* cubic Fe$_{12}$Co$_3$Ni [No. 221]: LDA magnetocrystalline anisotropy energy (MAE, easy axis positive) 0.000 meV per atom, E$_{MCA}$/V (easy axis positive) 0.000 MJ/m³, orbital magnetic moment μ$_L$ of the most magnetic species 0.051 Bohr magnetons, mixing enthalpy with respect to Fm$\bar{3}$m Fe$_3$Co and Fm$\bar{3}$m Fe$_3$Ni -0.882 meV per atom, Poisson's ratio (Hill) 0.298, aggregate compressional wave velocity V$_P$ 6.455 km s⁻¹
* L12 PtNi3 [Pm-3m], (111) surface, 4.2 Å film: PBEsol (remark: doubtful) magnetocrystalline anisotropy energy (MAE, easy axis positive) -0.310 meV per atom, magnetocrystalline anisotropy constant times film thickness, K·t (positive for an easy axis) -1.772 mJ/m²
* (0001) hexagonal cobalt surface [No. 191], 11.2 Å film: PBEsol (remark: doubtful) magnetocrystalline anisotropy energy (MAE, easy axis positive) -0.104 meV per atom, magnetocrystalline anisotropy constant times film thickness, K·t (positive for an easy axis) -1.768 mJ/m²
* tetragonal MnFeIr$_6$ [No. 123]: PBEsol (remark: doubtful) magnetocrystalline anisotropy energy (MAE, easy axis positive) -0.422 meV per atom, E$_{MCA}$/V (easy axis positive) -5.076 MJ/m³
* (001) tetragonal Pt$_2$Ni surface [No. 139], 5.5 Å film: rVV10 (remark: doubtful) magnetocrystalline anisotropy energy (MAE, easy axis positive) -0.992 meV per atom, magnetocrystalline anisotropy constant times film thickness, K·t (positive for an easy axis) -6.136 mJ/m²
* cubic VCr$_3$Pt$_{12}$ [No. 229]: LDA magnetocrystalline anisotropy energy (MAE, easy axis positive) 0.000 meV per atom, E$_{MCA}$/V (easy axis positive) 0.000 MJ/m³, orbital magnetic moment μ$_L$ of the most magnetic species 0.131 Bohr magnetons, mixing enthalpy with respect to Pm$\bar{3}$m VPt$_3$ and Pm$\bar{3}$m CrPt$_3$ -12.85 meV per atom, Poisson's ratio (Hill) 0.306, aggregate compressional wave velocity V$_P$ 4.960 km s⁻¹